DFT results

Calculations on Fe$_{2}$Sb [No. 129] with hybrid DFT (HSE06) yield a DOS within ~0.4 eV of E$_{F}$ of 0.358 states/eV per atom, a degree of spin polarisation around E$_{F}$ of -28.74 % and a highest spin moment of any atom of 3.157 Bohr magnetons.

With TM, we obtain for LiIrBi2O6 [R3] a DOS within ~0.4 eV of E$_{F}$ of 0.496 states/eV per atom.

With DFT-PBEsol, we obtain for Ba$_{2}$ScAsS$_{5}$O [No. 107] a DOS within ~0.4 eV of E$_{F}$ of 0.470 states/eV per atom and a highest Gamma-point phonon wavenumber of the calculated cell of 570.7 cm^-1.

With rev-vdW-DF2, we obtain for ScNbSn [No. 129] a DOS within ~0.4 eV of E$_{F}$ of 0.822 states/eV per atom.

Calculations on TiAsTe [C2/m] with DFT-PBEsol (remark: doubtful: it relaxed to a cell whose proportions differ from the given one's by over 8%) yield a DOS within ~0.4 eV of E$_{F}$ of 0.234 states/eV per atom.

With DFT-PBEsol, we obtain for AlGaTe$_{2}$ [No. 123] a DOS within ~0.4 eV of E$_{F}$ of 0.357 states/eV per atom and a highest Gamma-point phonon wavenumber of the calculated cell of 169.9 cm^-1.

With hybrid DFT (HSE06), we obtain for PtPd$_{2}$Ga [No. 69] a DOS within ~0.4 eV of E$_{F}$ of 0.356 states/eV per atom.

With DFT-PBEsol, we obtain for Fe$_{4}$Al$_{3}$Ge [No. 229] a DOS within ~0.4 eV of E$_{F}$ of 1.036 states/eV per atom, a degree of spin polarisation around E$_{F}$ of -40.82 %, a Hill-averaged shear modulus G$_{H}$ of 117.9 GPa, a VRH Young's modulus of 296.3 GPa, a highest Gamma-point phonon wavenumber of the calculated cell of 406.2 cm^-1 and a highest spin moment of any atom of 0.447 Bohr magnetons.